First-principles data

Q: What does r2SCAN+rVV10 give for tetragonal (P42/nmc) Hf$_{0.5}$Zr$_{0.5}$O$_{2}$ doped with 6.25 at.% Ti (cation basis) (in-plane lattice fixed to the polar phase's (111) plane at +1% biaxial strain, most stable orientation of this phase, one Hf$_{15}$Zr$_{15}$Ti$_{2}$O$_{64}$ special quasirandom structure) (remark: the tetragonal cell is distorted, and is tetragonal only on average)?
A: The density is 8.038 g/cm³ and the effective polar phonon frequency is 189 cm-1.

Task: estimate the r2SCAN+rVV10 result for isolated Cu atom on substrate-free 1H-WS$_{2}$ single layer with two side-by-side through-thickness S divacancies (remark: not checked against measurements).
Answer: barrier to pass through the sheet from where it lands 1.86 eV

Q: What does DFT-r2SCAN give for Sn at the Σ9 (221)[1-10] symmetric tilt grain boundary in bcc Mo (one solute atom per 0.89 nm²) (remark: only its sign was checked against measurements)?
A: The Rice-Wang change in the work of separation per solute atom (negative if embrittling) (solute left where the cleavage finds it) is -1.21 eV and the change in the work of separation per area (solute left where the cleavage finds it) is -0.22 J/m².

Task: estimate the ωB97M-V//r2SCAN+rVV10 result for CF$_{4}$ on CH$_{3}$-terminated Si(111), all top-layer Si dangling bonds capped by CH$_{3}$ (not dissociated, surface concentration 0.87E14 cm-2) (remark: not checked against measurements).
Answer: adsorption energy (negative if bound) -0.16 eV

Q: What does ωB97M-V//ωB97X-D3(BJ) give for the gas-phase dissociative electron attachment e⁻ + Al(SiH3) → Al + SiH3⁻ (remark: not checked against measurements)?
A: The thermochemical threshold energy at 0 K is 1.02 eV.

Q: What does RPBE//rev-vdW-DF2 give for the reaction Ru(Me-amd)2(CO)2* + O* → Ru(CH3NC(CH3)NCH2)(Me-amd)(CO)2* + OH* on Ru(0001) (Me-amd: N,N'-dimethylacetamidinate)?
A: The activation barrier from the separately adsorbed reactants is 1.70 eV.

Q: What does r2SCAN+rVV10 give for aluminum-doped HfO$_{2}$ in the polar Pca2_1 phase, Al on 12.5% of cation sites with compensating V_O on 3.12% of O sites (stress-free, one Hf$_{28}$Al$_{4}$O$_{62}$ SQS, monodomain, 1 = long axis, 3 = polarization direction with fluorite as the nonpolar reference) (remark: not checked against measurements; a more distorted form of the stress-free polar phase is lower)?
A: The elastic constant C11 is 266 GPa, the elastic constant C22 is 369 GPa, the elastic constant C33 is 348 GPa, the elastic constant C23 is 117 GPa, the elastic constant C13 is 61 GPa and the elastic constant C12 is 107 GPa.

Q: What does DFT-r2SCAN give for an O atom (bonded to 1 In, 2 Ga and 1 Zn; to 1 In and 2 Ga without the defect; 2.98 Å from the defect) at an O vacancy holding one H (charge +1; as H on metal; the missing O was bonded to 2 In and 1 Zn; nearest metals In at 1.9 Å, Zn at 2.3 Å, In at 2.6 Å, Ga at 2.9 Å and Ga at 3.3 Å) in amorphous In-Ga-Zn oxide (In:Ga:Zn = 3:2:1) (remark: not checked against measurements; a learned potential made the glass; includes a lasting rearrangement of the glass; without the cell's charged background, about 0.2 eV higher per unit of positive charge; with the core hole its sign may differ)?
A: The initial-state O 1s binding-energy shift (relative to its element's mean in the defect-free film) is 0.97 eV and the initial-state O 1s binding-energy shift (relative to the same atom without the defect) is 0.52 eV.

Task: estimate the HSE06 on r2SCAN+rVV10 geometries result for (Gd, Nb):HfO$_{2}$, antipolar orthorhombic Pbca, Gd/(all cations) = 3.12%, Nb/(all cations) = 3.12% (zero stress, one Hf$_{30}$GdNbO$_{64}$ special quasirandom structure (SQS)) (remark: not checked against measurements).
Answer: energy relative to the polar Pca21 phase -13.0 meV per formula unit

Task: estimate the ωB97M(2)//PBE0-D3(BJ) result for the gas-phase reaction [Cd(NH2)2]2 → 2 Cd(NH2)2 (remark: not checked against measurements).
Answer: dissociation enthalpy at 298 K 126.1 kJ/mol

Task: estimate the a mean-field microkinetic model on rev-vdW-DF2 (worse than guessing on published processes) result for TiSi$_{2}$ growth by thermal ALD from successive pulses of TiF$_{4}$, SiH$_{4}$ and H$_{2}$ on a C54-TiSi$_{2}$(111) substrate with Si termination (doses: 10 Pa for 2 s then 100 Pa for 10 s then 100 Pa for 10 s, with 5 s purges) (remark: this model missed its lab check; some by-products' volatility is assumed; saturation is unsure, as dense layers rebuild the surface; no growth of TiSi2; that may be false, as this functional puts deposition too far uphill).
Answer: net Si growth per cycle (100 °C) 0.00 atoms/nm², net Ti growth per cycle (100 °C) 0.00 atoms/nm², net Si growth per cycle (200 °C) 0.061 atoms/nm² and net Ti growth per cycle (200 °C) 0.030 atoms/nm²

Q: What does transition-state theory on rev-vdW-DF2//r2SCAN+rVV10 (no better than guessing on published processes) give for the initial uptake of trichloro(cyclopentadienyl)hafnium after the inhibitor bis(dimethylamino)dimethylsilane (100 Pa; a layer with a one-molecule gap in each cell wherever it stays) on clean ruthenium (0001) versus OH-terminated amorphous HfO$_{2}$ (6.7 OH/nm²) (precursor gas at 10 Pa) (remark: this method missed its lab check on sticking probabilities; first steps on ideal surfaces, not a film's selectivity; one patch of a glass that a learned potential made; this approach missed its lab check on selectivity; uptake on HfO2 may be too high; uptake on Ru(0001) may be too high)?
A: The log10 of the uptake rate on Ru(0001) over that on HfO2 (150 °C) is 0.8 and the log10 of the uptake rate on Ru(0001) over that on HfO2 (250 °C) is 1.8.

Q: What does r2SCAN+rVV10//rev-vdW-DF2 give for IrF3 adsorbed on Ir(111) (remark: the same calculation in rev-vdW-DF2 missed its lab check)?
A: The adsorption energy (negative if bound) is -4.58 eV and the formation energy (against Ir(s), HF(g) and H2(g)) is 0.91 eV.

Task: estimate the HSE06 on r2SCAN+rVV10 geometries result for zinc blende GaN co-doped with 12.5% Mg and 12.5% Ti on the cation sites (zero stress, one Ga$_{36}$Mg$_{6}$Ti$_{6}$N$_{48}$ special quasirandom structure (SQS)) (remark: not checked against measurements).
Answer: energy relative to the wurtzite phase 7.1 meV per formula unit

Q: What does scalar-relativistic r2SCAN give for the Mn + Sr system (two neutral atoms in free space) (most stable electronic state found, plus sign indicates excess positive charge on the Sr side)?
A: The dipole moment (1.2 Å apart) is -0.22 D, the dipole moment (1.3 Å apart) is 0.10 D, the dipole moment (1.4 Å apart) is 0.57 D, the dipole moment (1.5 Å apart) is 1.17 D, the dipole moment (1.6 Å apart) is 4.60 D and the dipole moment (1.8 Å apart) is 4.81 D.

Task: estimate the DFT-r2SCAN result for the O atom (of those within 4 Å) whose 1s level changes most at interstitial H (charge -1) in amorphous In-Zn oxide (In:Zn = 2:1) (remark: such values missed their lab check; a learned potential made the glass; some sites aren't minima in HSE06; most sites probably have a lower form).
Answer: size of the quadrupole coupling C_Q of ¹⁷O (mean over 8 sites) 3.53 MHz, size of the quadrupole coupling C_Q of ¹⁷O (lowest of 8 sites) 1.40 MHz, size of the quadrupole coupling C_Q of ¹⁷O (highest of 8 sites) 5.31 MHz and scatter (1σ) of the size of the quadrupole coupling C_Q of ¹⁷O (over 8 sites) 1.44 MHz

Q: What does LAK + a wind-force scattering model give for the Zn solute–vacancy exchange jump into a neighboring Ag site of Ag in Fm$\bar{3}$m, cubic (jump distance 2.9 Å, fractional displacement (0, 0.5, 0.5)) (remark: the same calculation in r2SCAN missed its lab check)?
A: The electron-wind coefficient K, the wind's effective charge times the resistivity (negative if pushed along the electron flow) (current along the jump) is -235 μΩ cm.

Q: What does r2SCAN+rVV10 give for perovskite BaTiO3 ((001) film clamped to the lattice of SrMoO3, space group Cm) (remark: not checked against measurements)?
A: The effective coordination number of Ti is 5.2, the largest displacement of Ti from its ideal site is 0.18 Å and the largest displacement of O from its ideal site is 0.04 Å.

Task: estimate the DFT-HSE06 result for interstitial N in HfZrO4 in Pc (an ordered alloy, in its lowest form at each charge) (remark: the supercell may bias an open shell's anisotropy; not checked against measurements).
Answer: lowest principal value of the elastic dipole (positive if it expands the crystal) (charge 0) 2.1 eV, middle principal value of the elastic dipole (positive if it expands the crystal) (charge 0) 10.9 eV and highest principal value of the elastic dipole (positive if it expands the crystal) (charge 0) 17.1 eV

Q: What does DFT-r2SCAN give for a Ga atom (neighbours O at 1.90, 1.94, 1.95, 1.97, 1.99 and 2.21 Å; nearest metal Ga at 2.94 Å; 4.88 Å from the defect) at an O vacancy (charge +1; the missing O was bonded to 3 Ga; nearest metals Ga at 1.9 Å, Ga at 2.0 Å, Ga at 2.2 Å, Ga at 3.1 Å and Ga at 3.3 Å) in amorphous-phase Ga$_{2}$O$_{3}$ (remark: a learned potential made the glass; this form is never the stable one in HSE06)?
A: The net s spin on the atom (in its PAW sphere) is 0.003 electrons, the net p spin on the atom (in its PAW sphere) is 0.002 electrons and the net d spin on the atom (in its PAW sphere) is 0.001 electrons.

Q: What does PBEsol on r2SCAN geometries give for Rh at an Ti site in a-Ti$_{47}$N$_{33}$O$_{20}$ (unweighted average over sites) (remark: not checked against measurements; a learned potential made the glass)?
A: The substitution energy (against bulk Rh and bulk Ti) is 3.30 eV.

Q: What does PBEsol ΔSCF on r2SCAN geometries give for N replacing C complexed with a H interstitial defect in 4H-SiC in P6$_{3}$mc, hexagonal (4H polytype, charge 0, on the C site with 4 Si at 1.89 Å, atom: Si with 1 H at 1.66 Å, 3 C at 1.89 to 1.96 Å and 1 N at 1.93 Å, 1.7 Å from the defect) (remark: such values missed their lab check; the frozen core may make Si's shifts 10 to 20% too large)?
A: The core-level Si 2p binding-energy shift (relative to the same site in the perfect crystal) is 0.39 eV and the core-level Si 2p binding-energy shift (relative to the mean over Si's sites in the perfect crystal) is 0.41 eV.

Q: What does DFT-HSE06 give for Hf replacing In complexed with Li replacing Zn in InGaZnO$_{4}$ in P2/m, monoclinic (cation-ordered cell, minimum-energy defect configuration for every charge state) (remark: not checked against measurements)?
A: The lowest principal value of the elastic dipole (positive if it expands the crystal) (charge 0) is -5.6 eV, the middle principal value of the elastic dipole (positive if it expands the crystal) (charge 0) is -4.5 eV and the highest principal value of the elastic dipole (positive if it expands the crystal) (charge 0) is -1.7 eV.

Task: estimate the r2SCAN+rVV10 result for the reaction O-H* + InEt3 → O-InEt2* + C2H6 (first ligand exchange) on hydroxylated wz-ZnO(0001) with 5.6 bridging OH per nm² (lateral cell area of 1.08 nm²) (remark: the polar slab has an unscreened field).
Answer: length of the new In-O bond in the product 2.14 Å

Task: estimate the DFT-HSE06 result for an O vacancy with added N near the interface of amorphous Al2O3 on amorphous InGaZnO4 (0.2 Å into the amorphous InGaZnO4 from interface 1) (remark: one site in one model; a lower structure may be missing; includes a wider rearrangement of the stack; not checked against measurements).
Answer: passivation reaction energy (negative if exothermic) exchanging atoms with N2 molecules (Fermi level at mid-gap of amorphous InGaZnO4) 0.92 eV and passivation reaction energy (negative if exothermic) from NH3, releasing 3/2 H2 (Fermi level at mid-gap of amorphous InGaZnO4) 2.03 eV

Task: estimate the r2SCAN + transition-state theory with a kT/h prefactor result for a near-interfacial In DB backed by one O and two As in the HfO$_{2}$/InAs(001) heterostructure (In-terminated substrate) (0.3 Å into the InAs from interface 1, the upper cation-terminated (001) face of InAs against HfO2, total charge +1, reaction: In-H + H on an anion → bare In + H2) (remark: one path at one site in one model; not checked against measurements).
Answer: log10 of the zero-point-corrected forward rate per second (at 125 °C) 5.5 and log10 of the zero-point-corrected forward rate per second (at 400 °C) 8.7

Q: What does PBEsol on rescaled r2SCAN geometries give for the Mn-F complex (substitutional Mn and off-center substitutional F on two Al sites) in Al in Fm$\bar{3}$m, cubic (108-site cell, d$_{pair}$ = 3.51 Å, site-to-site distance 4.88 Å, 2 host neighbors in common, CN(F–Al) = 3) (remark: the same calculation in r2SCAN missed its lab check on indium's pairs in Cu and Ag; takes r2SCAN's k-mesh correction, which is too large for this functional; may include binding to the vacancy beside F; may not be converged with the k-mesh)?
A: The binding energy (positive if they attract) is 0.081 eV.

Q: What does transition-state theory on r2SCAN+rVV10 give for the reaction Si-Si + HCl → Si-Cl + H-Si of one molecule with one Si-Si bond in hydrogenated amorphous SiC with 42 atomic percent hydrogen (simulated as Si$_{40}$C$_{44}$H$_{60}$) (one typical scissile bond of 2.4 Å, first coordination shell of the attacked Si: 1 H, 1 C, 2 Si, of the leaving Si: 3 C, 1 Si at 89°, 111° and 119° from the bond) (remark: not checked against measurements; the glass is a bond-switching model; other bonds change too; the highest of 2 saddles; no tunnelling or back reaction)?
A: The log10 of the prefactor in s⁻¹ (including the zero-point term, 900 °C) is 12.3.

Task: estimate the r2SCAN-D4//PBE0-D3(BJ) result for the gas-phase reaction Zr(nBu)(NMe2)3 → ZrH(NMe2)3 + C4H8 (C4H8: 1-butene) (remark: not checked against measurements).
Answer: activation enthalpy at 298 K (one step) 119.3 kJ/mol

Task: estimate the ωB97M-V//ωB97X-D3(BJ) result for gaseous TaCl4(OtBu) (name: (tert-butoxo)tetrachlorotantalum).
Answer: change in the cation's energy on relaxing from the neutral's geometry -1.01 eV and change in the anion's energy on relaxing from the neutral's geometry -0.30 eV

Q: What does HISS give for an O-vacancy defect with NH added, near the a-SiO$_{2}$/a-InGaZnO$_{4}$ heterointerface (1.3 Å into the a-InGaZnO$_{4}$ from interface 1) (remark: one site in one model; a lower structure may be missing; not checked against measurements)?
A: The passivation reaction energy (negative if exothermic) exchanging atoms with N2 molecules and H2 molecules (Fermi level at mid-gap of amorphous InGaZnO4) is 1.34 eV and the passivation reaction energy (negative if exothermic) from NH3, releasing H2 (Fermi level at mid-gap of amorphous InGaZnO4) is 2.56 eV.

Q: What does CCSD(T)//ωB97X-D3(BJ) give for the exchange reaction MoCl$_{4}$(g) + Si$_{2}$H$_{6}$(g) → MoHCl$_{3}$(g) + SiH$_{3}$SiH$_{2}$Cl(g) (remark: not checked against measurements; its basis overbinds saddles with such heavy atoms, so the barrier is probably too low)?
A: The activation enthalpy at 298 K (from separated reactants, triplet path) is 91.0 kJ/mol.